free-standing (011)-oriented film of polar orthorhombic HfO₂ (Pmn21, 2 cation layers thick), Miller indices based on a 3.4 × 5.1 × 3.8 Å unit cell, unpassivated, surfaces named according to the polarization before relaxation / r2SCAN+rVV10 (remark: not checked against measurements) / polymorph energy of the bulk from which the slab was cut, measured from the monoclinic (P21/c) bulk 109.9 meV per cation
the gas-phase reaction SiMeF3 → SiF3 + Me / a collision-limit estimate on PBE0-D3(BJ) (remark: not checked against measurements) / upper-bound log10 k(p→∞) at 200 °C, with k in s⁻¹ -27.2 / upper-bound log10 k(p→∞) at 300 °C, with k in s⁻¹ -19.2 / upper-bound log10 k(p→∞) at 400 °C, with k in s⁻¹ -13.7
the Si-terminated fluorite CoSi2(111) / 8.2 Cl atoms per nm² / Si-terminated fluorite CoSi2(111) junction, listed from the bottom up, close-packed rows parallel, the two leads aligned / r2SCAN + Landauer transport (remark: this method missed its lab check on sharp joins of pure metals; an idealized interface; a lower structure may exist) / specific resistance (resistance × area) 61.3 fΩ m² / mean electron reflection probability 98.1 % / areal Landauer conductance 0.01599 ×10¹⁵ S/m²
Ru in P6₃/mmc, #194, Y on Ru's site at the coherent twin boundary on (10-12) / r²SCAN (remark: not checked against measurements; the reference site may not be converged) / segregation energy E_seg at the fault-plane site with the smaller atomic volume, negative if segregation is favourable 0.405 eV / E_seg at the most stable site near the fault, negative for binding -1.509 eV